Calculated properties

amorphous In-Ga-Zn-O (In:Ga:Zn = 1:1:2), 18 In atoms, undefected host, quenched structure no. 7
functional: HSE06 on r²SCAN geometries
remark: such values missed their lab check, which had only other elements; a learned potential made the glass
average magnitude of the ¹¹⁵In quadrupole coupling constant C_Q over all In atoms: 216 MHz
mean absolute ¹¹⁵In C_Q of the 6 InO5 sites: 225 MHz
mean absolute ¹¹⁵In C_Q of the 11 InO6 sites: 209 MHz

amorphous indium zinc oxide with an atomic In:Zn ratio of 2:1, non-defective
functional: LAK on r²SCAN geometries
remark: such values missed their lab check, which had only other elements; a learned potential made the glass
ensemble average of the mean ¹¹⁵In C_Q magnitude over 8 quenched structures: 195 MHz
mean absolute C_Q(¹¹⁵In), min. of 8 quenched samples: 183 MHz
mean absolute ¹¹⁵In quadrupolar coupling constant C_Q (maximum of 8 quenched samples): 219 MHz
sample-to-sample 1σ of the mean ¹¹⁵In quadrupolar coupling strength C_Q, 8 quenched samples: 12 MHz

amorphous In-Ga-Zn-O (In:Ga:Zn = 2:1:3), 24 In atoms, undefected host, quenched structure no. 6
functional: HSE06 on r²SCAN geometries
remark: such values missed their lab check, which had only other elements; a learned potential made the glass
average magnitude of the ¹¹⁵In quadrupole coupling constant C_Q over all In atoms: 215 MHz
mean absolute ¹¹⁵In C_Q of the 7 InO5 sites: 236 MHz
mean absolute ¹¹⁵In C_Q of the 16 InO6 sites: 196 MHz